Relaxed structures from a DFT study of these cases:
- a 2-atom Pt cluster on β-Si3N4(10-10) with 4.5 NH2 and 4.5 NH per nm²
- a single Pt adatom on β-Si3N4(10-10) with 4.5 NH2 and 4.5 NH per nm²
- a 3-atom Pt cluster on β-Si3N4(10-10) with 4.5 NH2 and 4.5 NH per nm²
- a 4-atom Pt cluster on β-Si3N4(10-10) with 4.5 NH2 and 4.5 NH per nm²
- a 5-atom Pt cluster on β-Si3N4(10-10) with 4.5 NH2 and 4.5 NH per nm²
- a 6-atom Pt cluster on β-Si3N4(10-10) with 4.5 NH2 and 4.5 NH per nm²

They can include metastable forms and reference structures, such as a clean host or a free molecule. Learned potentials proposed many of the starting structures, and made any amorphous part.

A slab (H30N54Pt2Si36), relaxed in r2SCAN+rVV10 with the first 48 atoms held:
122
Lattice="11.5584 0 0 -1.5723 11.451 0 0 0 27.6" pbc="T T F"
H 10.956 0.417 2
H 8.768 2.326 2
H 6.58 4.234 2
H 4.391 6.142 2
H 2.203 8.051 2
H 0.014 9.96 2
H 4.838 0.961 3.159
H 2.649 2.87 3.159
H 0.461 4.778 3.159
H 9.831 6.686 3.159
H 7.642 8.595 3.159
H 5.454 10.504 3.159
Si 10.872 0.317 3.477
Si 8.683 2.225 3.477
Si 6.495 4.134 3.477
Si 4.306 6.042 3.477
Si 2.118 7.951 3.477
Si -0.071 9.859 3.477
N 5.232 0.477 3.956
N 9.247 0.663 3.975
N 3.044 2.386 3.956
N 7.058 2.571 3.975
N 0.855 4.294 3.956
N 4.87 4.48 3.975
N 10.225 6.203 3.956
N 2.681 6.388 3.975
N 8.037 8.111 3.956
N 0.493 8.297 3.975
N 5.848 10.02 3.956
N 9.863 10.205 3.975
N 0.355 1.511 4.179
N 9.725 3.42 4.179
N 7.536 5.328 4.179
N 5.348 7.237 4.179
N 3.159 9.145 4.179
N 0.971 11.054 4.179
Si 1.998 1.186 4.629
Si -0.19 3.095 4.629
Si 9.18 5.004 4.629
Si 6.991 6.912 4.629
Si 4.803 8.82 4.629
Si 2.614 10.729 4.629
Si 6.138 1.516 4.997
Si 3.95 3.425 4.997
Si 1.761 5.333 4.997
Si -0.427 7.242 4.997
Si 8.943 9.15 4.997
Si 6.754 11.059 4.997
N 7.246 0.599 5.926
N 5.064 2.511 5.946
N 10.061 8.225 5.944
N 7.869 10.129 5.927
N 2.882 4.433 5.966
N 0.706 6.332 5.966
N 7.115 6.996 6.345
N 4.909 8.91 6.341
N 2.715 10.835 6.349
N 2.096 1.279 6.37
N -0.091 3.169 6.373
N 9.299 5.086 6.37
Si 3.235 0.373 7.317
Si 1.045 2.276 7.338
Si 10.429 4.184 7.336
Si 8.245 6.102 7.313
Si 6.063 8.013 7.276
Si 3.867 9.936 7.279
Si 7.384 0.735 7.64
Si 7.996 10.274 7.647
Si 5.195 2.638 7.668
Si 3.015 4.577 7.702
Si 0.844 6.481 7.703
Si 10.191 8.377 7.666
N 9.045 0.438 8.011
N 6.843 2.318 8.134
N 9.644 9.964 8.105
N 4.655 4.213 8.16
N 0.27 8.058 8.156
N 6.97 9.067 8.245
N 4.154 1.437 8.307
N 1.974 3.354 8.294
N -0.195 5.256 8.287
N 2.493 6.166 8.267
N 5.17 6.964 8.323
N 9.158 7.168 8.286
N 2.95 8.908 8.323
N 4.765 11.004 8.254
N 7.35 5.078 8.406
N 0.772 10.809 8.414
N 0.16 1.261 8.477
N 9.542 3.164 8.47
Si 10.049 1.54 8.834
Si 5.701 5.41 8.823
Si 1.338 9.225 8.842
Si 7.877 3.493 8.854
Si 3.595 7.408 8.85
Si -0.872 11.099 8.87
H 4.483 0.997 9.156
H 8.861 7.263 9.246
H 6.708 9.127 9.237
H 4.917 10.668 9.224
H 2.108 3.071 9.254
H -0.196 5.084 9.282
N 5.45 5.32 10.541
N -1.037 10.753 10.544
N 9.677 1.13 10.575
N 7.725 3.223 10.565
N 3.87 7.679 10.615
N 1.353 8.95 10.555
H 9.01 1.848 10.899
H 6.905 2.73 10.886
H 5.268 4.404 10.919
H 9.655 10.353 10.894
H 4.307 6.848 11.017
H 0.422 8.992 10.951
Pt 5.075 9.425 10.972
Pt 7.171 10.702 11.024
H 6.131 5.793 11.123
H 2.981 7.862 11.084
H 1.925 9.624 11.058
H 10.498 1.178 11.174
H 7.944 3.979 11.198
H -0.514 11.226 11.265

A slab (H30N54Pt2Si36), relaxed in r2SCAN+rVV10 with the first 48 atoms held:
122
Lattice="11.5584 0 0 -1.5723 11.451 0 0 0 27.6" pbc="T T F"
H 10.956 0.417 2
H 8.768 2.326 2
H 6.58 4.234 2
H 4.391 6.142 2
H 2.203 8.051 2
H 0.014 9.96 2
H 4.838 0.961 3.159
H 2.649 2.87 3.159
H 0.461 4.778 3.159
H 9.831 6.686 3.159
H 7.642 8.595 3.159
H 5.454 10.504 3.159
Si 10.872 0.317 3.477
Si 8.683 2.225 3.477
Si 6.495 4.134 3.477
Si 4.306 6.042 3.477
Si 2.118 7.951 3.477
Si -0.071 9.859 3.477
N 5.232 0.477 3.956
N 9.247 0.663 3.975
N 3.044 2.386 3.956
N 7.058 2.571 3.975
N 0.855 4.294 3.956
N 4.87 4.48 3.975
N 10.225 6.203 3.956
N 2.681 6.388 3.975
N 8.037 8.111 3.956
N 0.493 8.297 3.975
N 5.848 10.02 3.956
N 9.863 10.205 3.975
N 0.355 1.511 4.179
N 9.725 3.42 4.179
N 7.536 5.328 4.179
N 5.348 7.237 4.179
N 3.159 9.145 4.179
N 0.971 11.054 4.179
Si 1.998 1.186 4.629
Si -0.19 3.095 4.629
Si 9.18 5.004 4.629
Si 6.991 6.912 4.629
Si 4.803 8.82 4.629
Si 2.614 10.729 4.629
Si 6.138 1.516 4.997
Si 3.95 3.425 4.997
Si 1.761 5.333 4.997
Si -0.427 7.242 4.997
Si 8.943 9.15 4.997
Si 6.754 11.059 4.997
N 7.25 0.598 5.948
N 5.062 2.502 5.933
N 2.874 4.412 5.933
N 0.686 6.316 5.947
N 10.056 8.226 5.95
N 7.866 10.141 5.95
N 2.145 1.313 6.363
N -0.065 3.202 6.359
N 9.281 5.085 6.357
N 7.089 6.981 6.358
N 4.916 8.897 6.358
N 2.746 10.835 6.359
Si 3.212 0.332 7.303
Si 1.021 2.23 7.298
Si 10.398 4.162 7.31
Si 8.214 6.069 7.315
Si 6.032 7.974 7.318
Si 3.845 9.881 7.31
Si 5.205 2.669 7.642
Si 3.029 4.586 7.64
Si 7.374 0.732 7.675
Si 0.813 6.459 7.673
Si 10.175 8.363 7.681
Si 7.988 10.277 7.682
N 6.81 2.312 8.134
N 4.649 4.235 8.062
N 2.454 6.128 8.133
N 8.989 0.396 8.176
N 0.248 8.013 8.168
N 9.615 9.93 8.156
N 0.112 1.195 8.307
N 4.129 1.446 8.341
N 1.971 3.329 8.334
N -0.182 5.19 8.297
N 9.148 7.13 8.282
N 6.925 9.071 8.285
N 0.748 10.729 8.31
N 4.706 11.003 8.304
N 9.507 3.133 8.367
N 7.336 5.051 8.412
N 5.16 6.948 8.414
N 2.954 8.843 8.358
H 4.741 0.849 8.904
Si 10.08 1.561 8.879
Si 7.888 3.462 8.873
H 1.272 3.861 8.864
Si 5.695 5.358 8.865
Si 3.526 7.286 8.89
Si 1.33 9.186 8.86
Si -0.859 11.1 8.868
H -0.524 5.332 9.239
H 4.973 10.631 9.207
H 9.025 7.066 9.282
H 7.008 8.837 9.264
Pt 2.79 2.168 9.888
N 5.548 4.94 10.514
N -0.9 10.794 10.549
N 10.151 1.343 10.566
N 7.855 3.128 10.555
N 3.462 7.052 10.572
N 1.314 8.979 10.563
H 4.619 4.727 10.858
H 9.716 10.853 10.918
H 11.005 1.632 11.042
H 6.944 3.265 10.975
H 0.424 9.288 10.95
H 2.043 9.5 11.039
H 1.241 0.012 11.101
H 9.322 1.576 11.092
H 8.562 3.584 11.118
H 4.289 7.18 11.129
H 2.621 7.348 11.051
H 6.087 5.422 11.219
Pt 2.107 2.006 12.125

A slab (H30N54Pt2Si36, net moment 2 μB), relaxed in r2SCAN+rVV10 with the first 48 atoms held:
122
Lattice="11.5584 0 0 -1.5723 11.451 0 0 0 27.6" pbc="T T F"
H 10.956 0.417 2
H 8.768 2.326 2
H 6.58 4.234 2
H 4.391 6.142 2
H 2.203 8.051 2
H 0.014 9.96 2
H 4.838 0.961 3.159
H 2.649 2.87 3.159
H 0.461 4.778 3.159
H 9.831 6.686 3.159
H 7.642 8.595 3.159
H 5.454 10.504 3.159
Si 10.872 0.317 3.477
Si 8.683 2.225 3.477
Si 6.495 4.134 3.477
Si 4.306 6.042 3.477
Si 2.118 7.951 3.477
Si -0.071 9.859 3.477
N 5.232 0.477 3.956
N 9.247 0.663 3.975
N 3.044 2.386 3.956
N 7.058 2.571 3.975
N 0.855 4.294 3.956
N 4.87 4.48 3.975
N 10.225 6.203 3.956
N 2.681 6.388 3.975
N 8.037 8.111 3.956
N 0.493 8.297 3.975
N 5.848 10.02 3.956
N 9.863 10.205 3.975
N 0.355 1.511 4.179
N 9.725 3.42 4.179
N 7.536 5.328 4.179
N 5.348 7.237 4.179
N 3.159 9.145 4.179
N 0.971 11.054 4.179
Si 1.998 1.186 4.629
Si -0.19 3.095 4.629
Si 9.18 5.004 4.629
Si 6.991 6.912 4.629
Si 4.803 8.82 4.629
Si 2.614 10.729 4.629
Si 6.138 1.516 4.997
Si 3.95 3.425 4.997
Si 1.761 5.333 4.997
Si -0.427 7.242 4.997
Si 8.943 9.15 4.997
Si 6.754 11.059 4.997
N 5.067 2.5 5.945
N 2.876 4.406 5.93
N 0.682 6.323 5.934
N 10.058 8.236 5.946
N 7.267 0.606 5.962
N 7.875 10.155 5.961
N 2.118 1.272 6.349
N -0.083 3.183 6.345
N 9.284 5.106 6.352
N 7.096 7.006 6.367
N 4.908 8.9 6.369
N 2.732 10.817 6.365
Si 3.249 0.375 7.312
Si 1.066 2.285 7.287
Si 10.428 4.202 7.287
Si 8.228 6.098 7.316
Si 6.042 8.003 7.332
Si 3.86 9.911 7.328
Si 3.004 4.549 7.649
Si 7.403 0.75 7.697
Si 5.198 2.649 7.667
Si 0.82 6.455 7.652
Si 10.189 8.363 7.67
Si 8.008 10.295 7.695
N 4.648 4.235 8.108
N 2.479 6.155 8.051
N 0.276 8.037 8.136
N 9.049 0.43 8.236
N 6.835 2.33 8.157
N 9.65 9.94 8.158
N 0.171 1.242 8.34
N 4.164 1.441 8.282
N 9.514 3.176 8.338
N 1.975 3.344 8.255
N -0.231 5.269 8.268
N 9.146 7.162 8.308
N 6.969 9.075 8.296
N 4.793 10.979 8.286
N 7.335 5.082 8.409
N 2.964 8.891 8.44
N 0.782 10.802 8.404
N 5.155 6.983 8.455
Si 10.136 1.658 8.848
Si 7.899 3.5 8.846
Si 3.496 7.287 8.841
Si -0.867 11.137 8.833
Si 5.692 5.377 8.86
Si 1.307 9.219 8.852
H -0.078 4.957 9.236
H 9.485 6.716 9.151
H 7.16 8.748 9.232
H 3.937 1.468 9.265
H 1.748 3.381 9.253
H 4.826 10.777 9.274
N 5.516 5.035 10.54
N 10.304 1.836 10.613
N 7.893 3.255 10.564
N 3.201 6.972 10.585
N 1.145 8.977 10.562
N -1.116 11.054 10.551
H 6.961 3.362 10.949
H 4.619 4.7 10.876
H 2.62 7.74 10.941
H 0.46 8.317 10.9
H -1.139 10.124 10.943
H 10.69 0.974 11.005
H 9.392 2.051 11.025
H 1.074 0.182 11.11
Pt 0.118 3.556 11.111
H 8.499 3.911 11.053
Pt 1.893 5.122 11.08
H 4.058 6.922 11.126
H 1.262 9.747 11.202
H 6.023 5.537 11.253

A slab (H30N54Pt2Si36, net moment 2 μB), relaxed in r2SCAN+rVV10 with the first 48 atoms held:
122
Lattice="11.5584 0 0 -1.5723 11.451 0 0 0 27.6" pbc="T T F"
H 10.956 0.417 2
H 8.768 2.326 2
H 6.58 4.234 2
H 4.391 6.142 2
H 2.203 8.051 2
H 0.014 9.96 2
H 4.838 0.961 3.159
H 2.649 2.87 3.159
H 0.461 4.778 3.159
H 9.831 6.686 3.159
H 7.642 8.595 3.159
H 5.454 10.504 3.159
Si 10.872 0.317 3.477
Si 8.683 2.225 3.477
Si 6.495 4.134 3.477
Si 4.306 6.042 3.477
Si 2.118 7.951 3.477
Si -0.071 9.859 3.477
N 5.232 0.477 3.956
N 9.247 0.663 3.975
N 3.044 2.386 3.956
N 7.058 2.571 3.975
N 0.855 4.294 3.956
N 4.87 4.48 3.975
N 10.225 6.203 3.956
N 2.681 6.388 3.975
N 8.037 8.111 3.956
N 0.493 8.297 3.975
N 5.848 10.02 3.956
N 9.863 10.205 3.975
N 0.355 1.511 4.179
N 9.725 3.42 4.179
N 7.536 5.328 4.179
N 5.348 7.237 4.179
N 3.159 9.145 4.179
N 0.971 11.054 4.179
Si 1.998 1.186 4.629
Si -0.19 3.095 4.629
Si 9.18 5.004 4.629
Si 6.991 6.912 4.629
Si 4.803 8.82 4.629
Si 2.614 10.729 4.629
Si 6.138 1.516 4.997
Si 3.95 3.425 4.997
Si 1.761 5.333 4.997
Si -0.427 7.242 4.997
Si 8.943 9.15 4.997
Si 6.754 11.059 4.997
N 2.882 4.412 5.946
N 0.691 6.315 5.934
N 10.053 8.227 5.932
N 7.866 10.142 5.946
N 7.259 0.612 5.963
N 5.08 2.513 5.961
N 9.282 5.096 6.344
N 7.09 7.016 6.349
N 2.11 1.279 6.367
N -0.074 3.186 6.35
N 4.904 8.919 6.365
N 2.712 10.816 6.369
Si 3.237 0.372 7.331
Si 1.051 2.28 7.315
Si 10.432 4.2 7.286
Si 8.234 6.114 7.285
Si 6.044 8.017 7.312
Si 3.851 9.92 7.327
Si 7.397 0.756 7.698
Si 5.215 2.656 7.694
Si 3.002 4.552 7.669
Si 0.815 6.46 7.653
Si 10.188 8.365 7.651
Si 8.005 10.279 7.669
N 2.458 6.137 8.137
N 0.292 8.062 8.054
N 9.652 9.949 8.114
N 9.039 0.406 8.159
N 6.859 2.343 8.238
N 4.64 4.233 8.155
N 4.168 1.444 8.283
N 9.532 3.161 8.336
N 1.966 3.347 8.296
N 7.316 5.094 8.339
N -0.209 5.252 8.264
N 9.139 7.174 8.259
N 6.96 9.078 8.296
N 4.776 10.993 8.287
N 0.159 1.261 8.408
N 5.146 6.997 8.404
N 2.956 8.899 8.441
N 0.77 10.812 8.456
Si 10.071 1.607 8.845
Si 7.943 3.575 8.848
Si 5.698 5.411 8.83
Si 3.505 7.305 8.85
Si 1.293 9.21 8.842
Si -0.897 11.128 8.861
H 1.559 3.53 9.203
H -0.507 5.325 9.245
H 9.248 6.911 9.244
H 7.193 8.72 9.211
H 4.051 1.373 9.283
H 4.826 10.778 9.272
N 5.654 5.145 10.547
N -1.202 10.909 10.543
N 9.836 1.566 10.564
N 8.107 3.767 10.611
N 3.293 7.111 10.562
N 1.031 8.871 10.587
H 10.064 0.655 10.947
H 4.745 4.962 10.942
H 2.753 6.326 10.895
H 1.869 8.387 10.934
H 10.152 9.976 10.883
H 8.45 2.894 11.023
H 7.203 4.03 11.008
H 10.413 2.249 11.05
Pt 9.628 5.358 11.115
H 6.133 5.836 11.115
Pt -0.626 7.331 11.077
H 0.882 9.712 11.135
H 0.81 0.028 11.25
H 4.052 7.322 11.191

A slab (H30N54Pt2Si36), relaxed in r2SCAN+rVV10 with the first 48 atoms held:
122
Lattice="11.5584 0 0 -1.5723 11.451 0 0 0 27.6" pbc="T T F"
H 10.956 0.417 2
H 8.768 2.326 2
H 6.58 4.234 2
H 4.391 6.142 2
H 2.203 8.051 2
H 0.014 9.96 2
H 4.838 0.961 3.159
H 2.649 2.87 3.159
H 0.461 4.778 3.159
H 9.831 6.686 3.159
H 7.642 8.595 3.159
H 5.454 10.504 3.159
Si 10.872 0.317 3.477
Si 8.683 2.225 3.477
Si 6.495 4.134 3.477
Si 4.306 6.042 3.477
Si 2.118 7.951 3.477
Si -0.071 9.859 3.477
N 5.232 0.477 3.956
N 9.247 0.663 3.975
N 3.044 2.386 3.956
N 7.058 2.571 3.975
N 0.855 4.294 3.956
N 4.87 4.48 3.975
N 10.225 6.203 3.956
N 2.681 6.388 3.975
N 8.037 8.111 3.956
N 0.493 8.297 3.975
N 5.848 10.02 3.956
N 9.863 10.205 3.975
N 0.355 1.511 4.179
N 9.725 3.42 4.179
N 7.536 5.328 4.179
N 5.348 7.237 4.179
N 3.159 9.145 4.179
N 0.971 11.054 4.179
Si 1.998 1.186 4.629
Si -0.19 3.095 4.629
Si 9.18 5.004 4.629
Si 6.991 6.912 4.629
Si 4.803 8.82 4.629
Si 2.614 10.729 4.629
Si 6.138 1.516 4.997
Si 3.95 3.425 4.997
Si 1.761 5.333 4.997
Si -0.427 7.242 4.997
Si 8.943 9.15 4.997
Si 6.754 11.059 4.997
N 2.874 4.414 5.95
N 0.684 6.315 5.928
N 10.055 8.229 5.931
N 7.253 0.593 5.951
N 5.062 2.506 5.953
N 7.873 10.137 5.951
N 2.105 1.262 6.357
N -0.062 3.2 6.359
N 9.322 5.132 6.362
N 7.11 7.021 6.361
N 4.901 8.907 6.359
N 2.711 10.802 6.357
Si 3.222 0.337 7.318
Si 1.037 2.246 7.311
Si 10.388 4.149 7.298
Si 8.202 6.054 7.298
Si 6.02 7.986 7.313
Si 3.833 9.89 7.318
Si 0.827 6.478 7.632
Si 10.209 8.405 7.637
Si 7.372 0.728 7.685
Si 5.18 2.639 7.687
Si 2.998 4.545 7.677
Si 8.003 10.278 7.681
N 0.272 8.042 8.039
N 2.431 6.126 8.133
N 9.646 9.944 8.15
N 9.003 0.381 8.175
N 6.808 2.295 8.165
N 4.614 4.214 8.182
N 4.116 1.434 8.285
N 9.494 3.103 8.309
N 1.901 3.367 8.305
N 7.295 5.022 8.314
N -0.247 5.256 8.336
N 9.154 7.148 8.332
N 7.001 9.009 8.301
N 4.772 10.944 8.286
N 0.141 1.217 8.36
N 5.123 6.959 8.374
N 2.949 8.872 8.417
N 0.776 10.756 8.404
Si 10.079 1.561 8.865
Si 7.889 3.471 8.868
H 0.366 4.654 8.893
Si 5.7 5.386 8.882
Si 3.5 7.283 8.869
H 8.457 7.677 8.869
Si 1.299 9.17 8.851
Si -0.847 11.129 8.914
H 2.143 3.005 9.219
H 6.641 9.172 9.233
H 4.115 1.259 9.28
H 4.586 10.938 9.278
Pt 10.022 6.016 9.907
N 1.022 8.775 10.487
N 10.064 1.385 10.568
N 7.856 3.194 10.554
N 5.767 5.179 10.574
N 3.445 6.944 10.552
N -0.842 11.109 10.614
H 0.305 8.1 10.738
H 6.92 3.268 10.936
H 9.176 1.691 10.961
H 10.798 1.905 11.038
H 6.617 5.48 11.044
H 2.521 6.964 10.962
H -0.393 10.307 11.03
H 8.449 3.848 11.093
H 4.938 5.436 11.088
H 4.084 7.458 11.144
H 9.833 11.326 11.058
H 1.521 9.146 11.278
Pt 9.453 5.828 12.172

A slab (H30N54Pt2Si36), relaxed in r2SCAN+rVV10 with the first 48 atoms held:
122
Lattice="11.5584 0 0 -1.5723 11.451 0 0 0 27.6" pbc="T T F"
H 10.956 0.417 2
H 8.768 2.326 2
H 6.58 4.234 2
H 4.391 6.142 2
H 2.203 8.051 2
H 0.014 9.96 2
H 4.838 0.961 3.159
H 2.649 2.87 3.159
H 0.461 4.778 3.159
H 9.831 6.686 3.159
H 7.642 8.595 3.159
H 5.454 10.504 3.159
Si 10.872 0.317 3.477
Si 8.683 2.225 3.477
Si 6.495 4.134 3.477
Si 4.306 6.042 3.477
Si 2.118 7.951 3.477
Si -0.071 9.859 3.477
N 5.232 0.477 3.956
N 9.247 0.663 3.975
N 3.044 2.386 3.956
N 7.058 2.571 3.975
N 0.855 4.294 3.956
N 4.87 4.48 3.975
N 10.225 6.203 3.956
N 2.681 6.388 3.975
N 8.037 8.111 3.956
N 0.493 8.297 3.975
N 5.848 10.02 3.956
N 9.863 10.205 3.975
N 0.355 1.511 4.179
N 9.725 3.42 4.179
N 7.536 5.328 4.179
N 5.348 7.237 4.179
N 3.159 9.145 4.179
N 0.971 11.054 4.179
Si 1.998 1.186 4.629
Si -0.19 3.095 4.629
Si 9.18 5.004 4.629
Si 6.991 6.912 4.629
Si 4.803 8.82 4.629
Si 2.614 10.729 4.629
Si 6.138 1.516 4.997
Si 3.95 3.425 4.997
Si 1.761 5.333 4.997
Si -0.427 7.242 4.997
Si 8.943 9.15 4.997
Si 6.754 11.059 4.997
N 2.877 4.407 5.932
N 0.684 6.318 5.935
N 7.25 0.593 5.953
N 5.064 2.505 5.954
N 10.064 8.23 5.956
N 7.873 10.133 5.954
N 2.115 1.298 6.357
N -0.056 3.233 6.361
N 9.294 5.121 6.358
N 7.08 7.007 6.355
N 4.891 8.908 6.352
N 2.708 10.817 6.355
Si 3.21 0.343 7.311
Si 1.001 2.242 7.289
Si 10.38 4.154 7.3
Si 8.192 6.078 7.306
Si 5.998 7.98 7.311
Si 3.822 9.888 7.308
Si 3.035 4.571 7.638
Si 0.829 6.474 7.646
Si 7.367 0.713 7.688
Si 5.189 2.636 7.687
Si 10.185 8.348 7.689
Si 7.981 10.248 7.688
N 2.452 6.118 8.052
N 8.996 0.362 8.168
N 6.807 2.28 8.187
N 4.634 4.215 8.156
N 0.267 8.014 8.165
N 9.611 9.895 8.21
N 0.092 1.2 8.292
N 4.08 1.459 8.304
N 9.454 3.121 8.299
N 1.946 3.337 8.333
N 7.281 5.051 8.344
N -0.217 5.221 8.344
N 9.173 7.089 8.306
N 6.948 9.019 8.287
N 4.727 10.965 8.284
N 5.086 6.975 8.385
N 2.927 8.865 8.375
N 0.722 10.773 8.356
Si 3.446 7.291 8.839
Si 10.034 1.581 8.854
H 2.576 2.72 8.861
Si 7.848 3.501 8.862
Si 5.679 5.427 8.904
H 10.659 5.735 8.907
Si 1.309 9.23 8.903
Si -0.906 11.123 8.861
H 4.268 1.135 9.245
H 8.762 7.28 9.211
H 6.707 9.037 9.268
H 4.662 10.839 9.284
Pt 0.692 3.974 9.883
N 9.762 1.486 10.539
N 3.109 7.001 10.484
N 7.701 3.493 10.568
N 5.671 5.447 10.604
N 1.246 9.286 10.601
N -0.993 11.111 10.573
H 2.531 6.214 10.759
H 9.697 0.55 10.912
H 8.179 2.691 10.974
H 8.068 4.328 11.011
H 4.834 5.83 11.021
H 0.568 9.948 10.97
H 0.656 0.558 11.055
H 10.418 2.035 11.127
H 5.979 4.6 11.065
H 1.275 8.43 11.129
H 9.926 10.496 11.051
H 3.329 7.629 11.24
Pt 0.735 3.124 12.071

A slab (H30N54Pt2Si36, net moment 2 μB), relaxed in PBEsol with the first 48 atoms held:
122
Lattice="11.5584 0 0 -1.5723 11.451 0 0 0 27.6" pbc="T T F"
H 10.956 0.417 2
H 8.768 2.326 2
H 6.58 4.234 2
H 4.391 6.142 2
H 2.203 8.051 2
H 0.014 9.96 2
H 4.838 0.961 3.159
H 2.649 2.87 3.159
H 0.461 4.778 3.159
H 9.831 6.686 3.159
H 7.642 8.595 3.159
H 5.454 10.504 3.159
Si 10.872 0.317 3.477
Si 8.683 2.225 3.477
Si 6.495 4.134 3.477
Si 4.306 6.042 3.477
Si 2.118 7.951 3.477
Si -0.071 9.859 3.477
N 5.232 0.477 3.956
N 9.247 0.663 3.975
N 3.044 2.386 3.956
N 7.058 2.571 3.975
N 0.855 4.294 3.956
N 4.87 4.48 3.975
N 10.225 6.203 3.956
N 2.681 6.388 3.975
N 8.037 8.111 3.956
N 0.493 8.297 3.975
N 5.848 10.02 3.956
N 9.863 10.205 3.975
N 0.355 1.511 4.179
N 9.725 3.42 4.179
N 7.536 5.328 4.179
N 5.348 7.237 4.179
N 3.159 9.145 4.179
N 0.971 11.054 4.179
Si 1.998 1.186 4.629
Si -0.19 3.095 4.629
Si 9.18 5.004 4.629
Si 6.991 6.912 4.629
Si 4.803 8.82 4.629
Si 2.614 10.729 4.629
Si 6.138 1.516 4.997
Si 3.95 3.425 4.997
Si 1.761 5.333 4.997
Si -0.427 7.242 4.997
Si 8.943 9.15 4.997
Si 6.754 11.059 4.997
N 2.875 4.405 5.937
N 0.681 6.323 5.941
N 7.269 0.611 5.969
N 5.068 2.501 5.952
N 10.063 8.243 5.952
N 7.879 10.163 5.969
N -0.074 3.19 6.348
N 2.131 1.277 6.353
N 9.291 5.114 6.356
N 7.098 7.008 6.374
N 4.912 8.897 6.377
N 2.739 10.813 6.372
Si 3.262 0.382 7.322
Si 1.082 2.297 7.294
Si 10.443 4.215 7.295
Si 8.238 6.108 7.328
Si 6.051 8.01 7.347
Si 3.873 9.917 7.342
Si 7.414 0.76 7.71
Si 5.21 2.659 7.677
Si 3.013 4.556 7.661
Si 0.826 6.461 7.663
Si 10.194 8.37 7.681
Si 8.014 10.305 7.709
N 2.491 6.17 8.043
N 4.663 4.25 8.113
N 6.847 2.341 8.175
N 0.285 8.047 8.15
N 9.657 9.947 8.178
N 9.061 0.443 8.257
N 0.185 1.248 8.347
N 4.179 1.446 8.297
N 9.525 3.187 8.345
N 1.981 3.354 8.276
N -0.232 5.284 8.3
N 9.152 7.169 8.343
N 6.983 9.076 8.328
N 4.812 10.978 8.309
N 7.347 5.094 8.433
N 0.798 10.814 8.433
N 5.169 6.995 8.492
N 2.982 8.9 8.475
Si 10.157 1.675 8.866
Si 7.914 3.511 8.872
Si 5.702 5.382 8.889
Si 3.502 7.285 8.864
Si 1.32 9.226 8.876
Si -0.856 11.146 8.856
H 9.605 6.637 9.092
H 7.313 8.641 9.19
H 4.033 1.395 9.303
H 1.736 3.401 9.289
H -0.044 4.926 9.268
H 4.953 10.683 9.274
N 10.348 1.885 10.637
N 7.929 3.272 10.599
N 5.518 5.01 10.571
N 3.155 6.943 10.607
N 1.163 8.963 10.596
N -1.116 11.081 10.582
H 4.588 4.692 10.878
H 2.524 7.719 10.923
H 0.417 8.343 10.909
H 10.738 1.004 11.023
H 9.415 2.118 11.038
H 6.986 3.425 10.979
H -1.175 10.146 10.982
H 1.097 0.203 11.14
Pt 0.13 3.582 11.074
H 8.554 3.945 11.061
Pt 1.977 5.093 11.056
H 4.006 6.939 11.18
H 1.276 9.75 11.233
H 5.992 5.549 11.294
